Simulation summary

## PBr₃ [P6₃], under biaxial strain of +0.5% in the (0001) plane
rev-vdW-DF2 results
volume: 32.4 A^3/atom